[SevenNet-0 (machine-learned potential)] PbInYCl6 (P312, no. 149): formation energy = -1.69 eV per atom
[DFT (r2SCAN)] Mo2ZrHfN4 (R3m, no. 160): volume = 11.0 Å³ per atom
[TM] tungsten(VI) sulfide (Pbcn, no. 60): hole mass (harmonic mean over directions) = 1.139 m_e
[r2SCAN+D3(BJ)-ATM] orthorhombic SrSnO3 (Pnma), +5.4% shear strain between [001] and [010]: mean electron effective mass = 0.36 electron masses
[DFT (r2SCAN)] TiSiP (P4/nmm, no. 129): density of states within about 0.2 eV of the Fermi level = 0.329 states/eV per atom, shear modulus (Hill average) = 90.66 GPa, Young's modulus (Hill average) = 224.8 GPa, elastic constant C11 = 296.4 GPa, elastic constant C12 = 79.45 GPa, elastic constant C13 = 62.11 GPa
[HSE06+D3] Sb4TeSe3Cl4 (P3m1, no. 156), biaxial ε∥ = -0.8%, (0001) plane: lattice constant a = 8.072 Å, lattice constant c = 6.347 Å, density = 4.606 g/cm³, mean distance to the nearest neighbour = 2.672 Å, shortest distance from Cl to its first shell of neighbours = 2.578 Å, longest distance from Cl to its first shell of neighbours = 3.094 Å
[DFT (r2SCAN)] PdBaF5 (Immm, no. 71), biaxial ε∥ = +0.5%, (001) plane: volume = 19.0 Å³ per atom
[WC] FeRhCaAsP (Imm2, no. 44): theoretical band gap = 0.00 eV
[rSCAN] cadmium aluminum oxide (P-42m, no. 111) (remark: doubtful): hole mass (harmonic mean over directions) = 4.698 m_e
[DFT-PBEsol] HfNb3Si2Ge2 (Pm), +2.4% shear strain between [001] and [010]: density of states within about 0.2 eV of the Fermi level = 0.566 states/eV per atom, energy relative to the unstrained cell = 3.828 meV/atom, shear stress = 3.193 GPa
[DFT-PBEsol] Ga4CdP4S (R3m, no. 160): theoretical smallest direct gap = 1.456 eV
[MACE-MPA-0 (machine-learned potential)] Zn8SeTe7 (Pmm2, no. 25): formation energy = -0.52 eV per atom
[hybrid DFT (HSE06)] Be2Mg3Se2Te3 (R3m), on the lattice of Be2Cd3Se2Te3: theoretical band gap = 2.17 eV
[PBEsol+DMFT] Ti5Se4 (I4/m, no. 87): theoretical band gap = 0.00 eV
[DFT-PBEsol] zinc metasilicate (R32, no. 155), biaxial ε∥ = -1.5%, (0001) plane: static dielectric constant = 15.5
[hybrid DFT (HSE06)] SnZn2Cu4GeSe8 (C2, no. 5), at 0.5 gigapascals (remark: doubtful: the cell may not be fully relaxed): volume = 22.6 Å³ per atom
[DFT (r2SCAN)] Zn2MnPbBaAs2O2 (I4mm, no. 107): density of states within about 0.2 eV of the Fermi level = 0.068 states/eV per atom, spin polarisation near the Fermi level = 28.89 %, largest spin moment on one atom = 4.365 μB
[hybrid DFT (HSE06)] SnSeTe, sheet, +1% biaxial strain in its plane: electron affinity = 5.57 eV
[DFT-PBEsol] In6As5Sb (P3m1, no. 156): shear modulus (Hill average) = 24.35 GPa, Young's modulus (Hill average) = 63.33 GPa, elastic constant C11 = 89.57 GPa, elastic constant C12 = 37.59 GPa, elastic constant C13 = 30.70 GPa, elastic constant C33 = 98.18 GPa
[DFT-PBEsol] In5P2As2Sb (R3m, no. 160): formation energy = -0.14 eV per atom
[DFT-PBEsol] CaSr3S4 (P4/mmm, no. 123) (remark: without LO-TO splitting): highest zone-center phonon frequency = 278 cm⁻¹
[hybrid DFT (HSE06)] GaY3O6 (Cmc21, no. 36), biaxial ε∥ = +1%, (001) plane: volume = 13.4 Å³ per atom
[DFT (r2SCAN)] BaSrPb4 (P2/m): density = 7.971 g/cm³, mean distance to the nearest neighbour = 3.197 Å, lattice constant a = 5.390 Å, lattice constant b = 4.866 Å, lattice constant c = 8.369 Å, β of the conventional cell = 90.53 °
[HSE06+D3] ScSeF (Pmmn, no. 59): density = 3.812 g/cm³, mean distance to the nearest neighbour = 2.259 Å, lattice constant a = 3.536 Å, lattice constant b = 5.328 Å, lattice constant c = 6.608 Å, mean distance from the Se site to its 4 nearest neighbours = 2.693 Å